First-principles data

CuI$_{3}$Rb$_{2}$ [#62]
functional: r²SCAN
shear modulus: 7 GPa
Young's modulus: 18 GPa

GeN$_{3}$NaSi [#9]
functional: r2SCAN+rVV10
shear modulus: 84 GPa
Young's modulus: 216 GPa

Mg$_{2}$O$_{8}$W$_{3}$ [#186]
functional: r²SCAN
shear modulus: 86 GPa
Young's modulus: 223 GPa

Rb2Ca3Si4Te4O24 [R-3]
functional: r2SCAN+rVV10
shear modulus: 36 GPa
Young's modulus: 94 GPa

AgAuSe [#12]
functional: r²SCAN
shear modulus: 10 GPa
Young's modulus: 28 GPa

AsGa$_{3}$InSb$_{3}$ [#31]
functional: r2SCAN+rVV10
shear modulus: 33 GPa
Young's modulus: 82 GPa

rhombohedral GeSe [R3m]
functional: r2SCAN+rVV10
shear modulus: 27 GPa
Young's modulus: 67 GPa

CsHf$_{4}$N$_{7}$Zr$_{2}$ [#166]
functional: r²SCAN
shear modulus: 104 GPa
Young's modulus: 263 GPa

LiHg2GaSe4 [Pna21]
functional: r²SCAN
shear modulus: 16 GPa
Young's modulus: 43 GPa

post-perovskite CaIrO$_{3}$
functional: r²SCAN
shear modulus: 83 GPa
Young's modulus: 215 GPa

B$_{4}$ReU [#10]
functional: r²SCAN
shear modulus: 207 GPa
Young's modulus: 485 GPa

Be$_{2}$MgSe$_{4}$Zn [#7]
functional: r2SCAN+rVV10
shear modulus: 34 GPa
Young's modulus: 87 GPa